Calculated properties

r²SCAN+rVV10 run on F-adsorbed Pd(111) (θ = 5.1 F/nm², initially adsorbate-free surface), in-plane supercell area: 0.79 nm2 (remark: its electronic state is in doubt; r2SCAN+rVV10's magnetism here may be an artefact) finished: number of broken back bonds in the cell = 0
r²SCAN+rVV10 run on Cl-passivated Ge(100)-(2×1), one Cl per dimer atom, with 18.8 O per nm² adsorbed, in-plane supercell area: 1.28 nm2 (remark: a rebuilt layer, which a real surface needn't reach) finished: number of broken back bonds in the cell = 27
r²SCAN+rVV10 run on N-adsorbed Ru(10-10) (θ = 4.4 N/nm², initially adsorbate-free surface), in-plane supercell area: 0.92 nm2 (remark: r2SCAN+rVV10's magnetism here may be an artefact) finished: number of broken back bonds in the cell = 0
r²SCAN+rVV10 run on fully dehydroxylated, siloxane-bridged α-quartz SiO2(0001) following uptake of 7.0 HBr/nm² on the clean surface, in-plane supercell area: 1.44 nm2 (remark: a rebuilt layer, which a real surface needn't reach) finished: number of broken back bonds in the cell = 14
r²SCAN+rVV10 run on originally adsorbate-free NiSi(010) (space group setting Pnma, shortest cell edge b) after an uptake of 14.2 Br atoms/nm², in-plane supercell area: 1.13 nm2 (remark: a rebuilt layer, which a real surface needn't reach; the starting surface has a lower form) finished: number of broken back bonds in the cell = 15
r²SCAN+rVV10 run on O-adsorbed Au(111) (θ = 20.6 O/nm², initially adsorbate-free surface), in-plane supercell area: 0.87 nm2 (remark: a rebuilt layer, which a real surface needn't reach) finished: number of broken back bonds in the cell = 45
r²SCAN+rVV10 run on GaAs (110) surface, bare before adsorption, with 13.3 × 10¹⁴ F atoms/cm² adsorbed, in-plane supercell area: 1.35 nm2 (remark: a rebuilt layer, which a real surface needn't reach) finished: number of broken back bonds in the cell = 18
r²SCAN+rVV10 run on initially clean (100) surface of ZrN after 7.2 N per nm² have each been replaced by 3 F, in-plane supercell area: 0.84 nm2 (remark: a rebuilt layer, which a real surface needn't reach) finished: number of broken back bonds in the cell = 3
r²SCAN+rVV10 run on Al2O3 (amorphous, initially bare) after HBr adsorption to a surface coverage of 2.7 per square nanometer, in-plane supercell area: 1.11 nm2 (remark: a rebuilt layer, which a real surface needn't reach; one patch of a glass that a learned potential made) finished: number of broken back bonds in the cell = 1
r²SCAN+rVV10 run on 4H-SiC(11-20), clean before adsorbing 18.6 F nm⁻², in-plane supercell area: 1.07 nm2 (remark: a rebuilt layer, which a real surface needn't reach) finished: number of broken back bonds in the cell = 16
r²SCAN+rVV10 run on initially bare anatase TiO2(001), after adsorbing 10.9 HF per nm², 1.28 nm² cell (remark: a rebuilt layer, which a real surface needn't reach; the starting surface has a lower form) finished: number of broken back bonds in the cell = 13
r²SCAN+rVV10 run on GaN (10-10) surface, bare before adsorption, with 18.3 × 10¹⁴ H atoms/cm² adsorbed, in-plane supercell area: 0.99 nm2 (remark: a rebuilt layer, which a real surface needn't reach) finished: number of broken back bonds in the cell = 4